First-principles data

AlSr$_{2}$Zn in Amm2 by r2SCAN meta-GGA -> E$_{form}$ -0.20 eV per atom
Co2Al in P4/mmm by r2SCAN meta-GGA -> incompressibility 183 GPa
Heusler Co$_{2}$FeSn in Fm$\bar{3}$m, (110) surface, slab: large by RPBE -> O adsorption energy (RPBE) -0.078 eV
InGaSnO5 in P2/m by HSE06 hybrid DFT -> calculated minimum direct energy gap 3.26 eV
Al9As8N in P1 by r2SCAN meta-GGA -> shear elastic modulus 48 GPa, Young's modulus E 121 GPa
CaHfSb$_{2}$ in R$\bar{3}$m by r²SCAN+rVV10 -> net spin moment 0.00 μB/atom
Ag8Cu8Hg8Ge7VS32 in I-4 by r2SCAN meta-GGA (remark: the magnetic order is undecided) -> net spin moment 0.02 μB/atom
Sr3TeO6 in P21/c by r2SCAN meta-GGA -> self-trapped hole (STH) level above E$_{v}$ 2.04 eV, self-trapped hole (STH) binding energy 0.75 eV, O-centered hole polaron level depth 2.04 eV
Nb5Si3 in I4/mcm, (111) surface by r2SCAN meta-GGA -> vacuum work function 4.19 eV
Ag$_{16}$Hg$_{7}$MnS$_{24}$Se$_{8}$Sn$_{8}$ in Cm by HSE06 hybrid DFT -> calculated electronic band gap 0.87 eV
Mn2Al5 in P63/mmc, (21-32) surface by r2SCAN meta-GGA -> vacuum work function 4.22 eV
AuIrNb$_{6}$ in Pm$\bar{3}$, (111) surface by r2SCAN meta-GGA -> vacuum work function 3.82 eV